Na2 S1 Se1 Sr1 [P3m1], 3/3 superlattice | SOGGA | directional harmonic mean hole mass ⟨1/mh*⟩⁻¹ 0.734 mₑ
Cu2 La1 Li1 P2 [P-3m1] | PET-MAD-S 1.6 (machine-learned potential) | C44 39.01 GPa | highest zone-center phonon frequency of the computed cell 338.4 cm⁻¹ | Voigt-Reuss-Hill Poisson ratio ν_VRH 0.276 | vL (polycrystal) 5.084 km/s | shear sound speed (polycrystalline) 2.828 km/s | θD from the mean sound velocity 370.9 K
Ba2 Ga1 Nb1 O6 [Fm-3m] | SevenNet-0 (machine-learned potential) | ΔEf -2.64 eV per atom
TiNbAl2 [P4/mmm], 1 + 1 superlattice | PBEsol | ΔEf -0.36 eV per atom